First-principles data

compound & method & result \\
\hline
1% compressively strained H–Ge$_1$Si$_2$–H film with a sheet electron concentration of 1.5 × 10¹³ cm⁻² & our DFT code (LDA, rigid bands) & Stark shift ΔE$_g$ 75 meV \\
H/Si$_5$Ge$_1$/CH3 at n$_s$ = 1.55e13 cm⁻² & Quantum ESPRESSO (PBE, charged gate) & Stark shift ΔE$_g$ -221 meV \\
H|Si2|Cl at +1% strain with 16×10¹² electrons per cm² & VASP (PBE, rigid bands) & Stark shift ΔE$_g$ -31 meV; gate voltage 2.26 V; SiO₂-equivalent thickness of the total gate capacitance 1.68 nm \\
F/Ge$_2$/Br under 1% compressive strain at an electron sheet density of 1.25×10¹³ cm⁻² & VASP (PBE, rigid bands) & Stark shift ΔE$_g$ 14 meV \\
Br|Ge1Si1|CH3 at −1% strain with 23.5×10¹² electrons per cm² & r2SCAN & Stark shift ΔE$_g$ 77 meV; gate voltage 1.60 V; SiO₂-equivalent thickness of the total gate capacitance 1.43 nm \\
H|Ge1Si1|H at −3% strain with 3.1×10¹² electrons per cm² & our DFT code (LDA, charged gate) & Stark shift ΔE$_g$ 53 meV; gate voltage 1.38 V; SiO₂-equivalent thickness of the total gate capacitance 1.87 nm \\
H/H-terminated Si$_4$ slab at a strain of −2.5% and an areal electron density of 22×10¹² cm⁻² & VASP (PBE, rigid bands) & Stark shift ΔE$_g$ -27 meV; gate voltage 2.72 V; SiO₂-equivalent thickness of the total gate capacitance 1.74 nm \\
H|Si2|H at +0.5% strain with 8×10¹² electrons per cm² & our DFT code (LDA, rigid bands) & Stark shift ΔE$_g$ -5 meV; gate voltage 1.36 V; SiO₂-equivalent thickness of the total gate capacitance 1.72 nm \\
H/Ge$_1$Si$_1$Ge$_3$/H under 0.35% tensile strain at an electron density of 1.5×10¹³ cm⁻² & r2SCAN & Stark shift ΔE$_g$ -127 meV \\
CCH|Si3|H at −2.1% strain with 20×10¹² holes per cm² & VASP (PBE, rigid bands) & Stark shift ΔE$_g$ 4 meV \\
CN|Si1Ge1Si1|F at +0.5% strain with 4×10¹² electrons per cm² & VASP (PBE, rigid bands) & Stark shift ΔE$_g$ 6 meV; gate voltage -2.76 V; SiO₂-equivalent thickness of the total gate capacitance 2.09 nm \\
Cl|Si3|H at −2.1% strain with 20×10¹² holes per cm² & VASP (PBE, rigid bands) & Stark shift ΔE$_g$ 19 meV \\
Br|Si2|H at −2.5% strain with 25×10¹² electrons per cm² & Quantum ESPRESSO (PBE, charged gate) & Stark shift ΔE$_g$ 25 meV \\
H|Ge2|Br at +1% strain with 25×10¹² electrons per cm² & VASP (PBE, rigid bands) & Stark shift ΔE$_g$ -66 meV; gate voltage 2.95 V; SiO₂-equivalent thickness of the total gate capacitance 1.87 nm \\
NC|Si4|H at −0.48% strain with 25×10¹² holes per cm² & VASP (PBE, rigid bands) & Stark shift ΔE$_g$ 1 meV; gate voltage -5.86 V; SiO₂-equivalent thickness of the total gate capacitance 1.76 nm \\
F|Ge2|F at −1% strain with 10.5×10¹² electrons per cm² & our DFT code (LDA, charged gate) & Stark shift ΔE$_g$ -7 meV \\